Q: What does r2SCAN meta-GGA give for Ir4TmB4 (#86) (remark: 4f moments left out)?
A: The magnetic moment is 0.00 μB/atom.

Q: What does r2SCAN meta-GGA give for Mo2Y5O12 (#12) (remark: the magnetic order is undecided)?
A: The maximum local magnetic moment is 0.20 μB, the saturation magnetisation μ_0M_s is 0.05 T and the energetic preference for ferromagnetism over the lowest-lying alternative ordering is 0.0 meV per magnetic atom.

Task: estimate the HSE06 hybrid DFT result for BeCu2SiTe4 (#31).
Answer: formation enthalpy -0.27 eV per atom

Q: What does r2SCAN meta-GGA give for Be2PoTe (P-4m2)?
A: The ρ is 6.16 g/cm^3, the E_hull (compound itself excluded from the hull) is 5 meV atom⁻¹ and the crystal binding energy relative to isolated atoms is 3.30 eV per atom.

Task: estimate the r2SCAN+rVV10 result for W2ThLa5O13Cl5 (#2).
Answer: magnetic moment 0.00 μB/atom

Q: What does NEVPT2 give for Ta2MgO6 (#150)?
A: The position of the ³T_2(³F) band of Ni²⁺ is 1.11 eV, the d–d excitation energy to the ³T_1(F) state of nickel(II) is 1.88 eV and the Ni²⁺ ³A_2 → ³T_1(P) transition energy is 3.46 eV.

Task: estimate the r2SCAN meta-GGA result for the (21-31) surface of La12RuIr6 (R-3).
Answer: work function 2.49 eV

Q: What does r2SCAN+rVV10 give for the (11-23) surface of Ga4InSb5 (#160) (remark: may be polar)?
A: The surface energy is 0.75 J/m2.

Task: estimate the r2SCAN meta-GGA result for CuMgLa (#189).
Answer: ρ 5.25 g/cm^3, E_hull (compound itself excluded from the hull) 9 meV atom⁻¹, crystal binding energy relative to isolated atoms 3.34 eV per atom and electronic DOS g(E_F) 0.90 per eV per atom

Q: What does r2SCAN+rVV10 give for Na8Au2Te5Cl30 (P-1)?
A: The V/N is 26.5 Å^3/atom.

Task: estimate the r2SCAN+rVV10 result for the (1-10) surface of Y5Ge4Se14 (#1) (remark: may be polar).
Answer: surface energy 0.59 J/m2

Task: estimate the r2SCAN+rVV10 result for Hg8Pd20Ta11 (#8).
Answer: ρ 14.05 g/cm^3, E_hull (compound itself excluded from the hull) 25 meV atom⁻¹, crystal binding energy relative to isolated atoms 5.12 eV per atom and electronic DOS g(E_F) 0.53 per eV per atom

Task: estimate the r2SCAN meta-GGA result for MnTiSi (#189).
Answer: ρ 5.08 g/cm^3, E_hull (compound itself excluded from the hull) -92 meV atom⁻¹, crystal binding energy relative to isolated atoms 4.86 eV per atom and electronic DOS g(E_F) 0.44 per eV per atom

Task: estimate the DD-r2SCANH with spin-orbit coupling result for Mg2Sr2Li2SiTeSe2 (#164).
Answer: lowest direct band-to-band transition energy minus band gap in DD-r2SCANH 0.79 eV

Task: estimate the r2SCAN meta-GGA result for the (001) surface of Pd35Hf7Te12 (#139).
Answer: surface energy 0.10 J/m2

Task: estimate the r2SCAN meta-GGA result for the (011) surface of AgCa2IO6 (#58).
Answer: VBM depth below vacuum 5.52 eV

Task: estimate the r2SCAN+rVV10 result for Bi3Rh2Sr3 (#63).
Answer: average energy of a set of vacancies 1.38 eV

Task: estimate the r2SCAN meta-GGA result for the (131) surface of LaCaGe3 (#63).
Answer: work function 3.61 eV

Q: What does r2SCAN+rVV10 give for In2GeS4 (Imma)?
A: The formation enthalpy is -0.56 eV per atom.

Q: What does r2SCAN meta-GGA give for Sc3BiS6 (#146)?
A: The magnetic moment is 0.00 μB/atom.

Task: estimate the r2SCAN meta-GGA result for MgZr3N4 (Pm-3m) (face: (3 1 1)).
Answer: relative area of the {311} form in the equilibrium morphology 0.0 %

Task: estimate the r2SCAN meta-GGA result for AlW9 (#83).
Answer: ρ 17.69 g/cm^3, crystal binding energy relative to isolated atoms 7.49 eV per atom and electronic DOS g(E_F) 0.562 per eV per atom

Q: What does the study of a defect (r2SCAN, against HSE06's band edges) give for Ru in an interstitial position (Ru_i) in MgAc2GeO6 (#155)?
A: The E_f(defect) at E_F = (E_V + E_C)/2 for the most favorable chemical potentials is 5.72 eV and the formation energy of interstitial Ru at mid-gap, referenced to elemental Ru is 5.72 eV.

Q: What does r2SCAN meta-GGA give for WLaCaLiO6 (#7)?
A: The ρ is 6.36 g/cm^3, the E_hull (compound itself excluded from the hull) is 13 meV atom⁻¹ and the crystal binding energy relative to isolated atoms is 6.26 eV per atom.

Task: estimate the HSEsol result for Ca2Ta2O7 (Fd-3m).
Answer: calculated minimum direct band gap 3.86 eV, ρ 6.62 g/cm^3 and E_hull (compound itself excluded from the hull) 17 meV atom⁻¹

Task: estimate the r2SCAN+rVV10 result for the (01-12) surface of BiY2RbTe2 (#164).
Answer: surface energy 0.47 J/m2

Q: What does r2SCAN meta-GGA give for BaCeO5 (#47)?
A: The formation enthalpy is -2.42 eV per atom.

Task: estimate the r2SCAN meta-GGA result for SnIrO4 (Cmmm).
Answer: V/N 11.5 Å^3/atom

Q: What does r2SCAN meta-GGA give for RbNi12Be8CdAs4 (Pmmm)?
A: The bulk modulus B is 90 GPa.

Q: What does HSE06+D3 give for RhSbS3 (#62)?
A: The formation enthalpy is -0.57 eV per atom.

Task: estimate the HSE06 hybrid DFT result for MgTlLiGeSe4 (#82).
Answer: calculated bandgap 2.25 eV

Task: estimate the r2SCAN meta-GGA result for Zr2Lu2O7 (#12).
Answer: magnetic moment 0.00 μB/atom